DFT results

When Rb₂Ac₃AsS₄ in P6₃/mmc is calculated with r2SCAN+rVV10, the average volume per atom is 32.7 Å3/atom.